Calculated properties

| formula | symmetry | method | remark | formation energy [eV per atom] |
|---|---|---|---|---|
| YSc5C2 | C2/m | r2SCAN+SOC | - | -0.4 |
| Y6SbTe3S2 | C2/m | HSE06 hybrid DFT | doubtful: it includes the strain energy of another functional's geometry | -1.7 |
| ordered Zr5Cu2In0.5Ga0.5 | Cmmm | DFT (PBEsol) | - | -0.2 |
| Si6CSn5 | C2 | r2SCAN meta-GGA | - | 0.3 |
| Ag2GeTe3 | Cmc2_1 | PET-OMat-S (machine-learned potential) | - | -0.1 |
| Nb4V2C3 | P31m | r2SCAN+rVV10 | - | -0.6 |
| Sc2ZrNi4Si4 | Immm | MACE-MPA-0 (machine-learned potential) | - | -0.9 |
| ordered Hf0.5Zr0.5Cl2Br2 | P2 | rev-vdW-DF2 | - | -1.8 |
| Mg2Zn4SeS4Te | Cm | r2SCAN meta-GGA | - | -1.1 |
| Ca3TaNb3N8 | R-3m | BLYP | doubtful: it includes the strain energy of another functional's geometry | -1.1 |
| Pt2CoNi4Al7 | Pm | SevenNet-l3i5 (machine-learned potential) | doubtful: it relaxed to a cell whose proportions differ from the given one's by over 8% | -0.7 |
| ordered WS1.5Se0.5 | P2/m | optB88-vdW | - | -1.0 |